Computed values

Pnma SrSnO3(010) on F-43m BN(100) by r²SCAN+rVV10 -> separation work 2.81 J m⁻², shortest interatomic distance across the interface 1.37 Å, interfacial dipole shift -0.850 eV
cubic LiCl(100)/hexagonal BN(0001) by r²SCAN+rVV10 -> separation work 0.262 J m⁻², shortest interatomic distance across the interface 3.43 Å, interfacial dipole shift 0.0893 eV
monoclinic SrGeO3(11-1)/tetragonal BaTe2(101) by r²SCAN+rVV10 -> separation work 1.03 J m⁻², shortest interatomic distance across the interface 2.59 Å, interfacial dipole shift -0.00441 eV
tetragonal ScPO4(110)/monoclinic Ga2O3(100) by r²SCAN+rVV10 -> separation work 0.600 J m⁻², shortest interatomic distance across the interface 2.06 Å, interfacial dipole shift -0.165 eV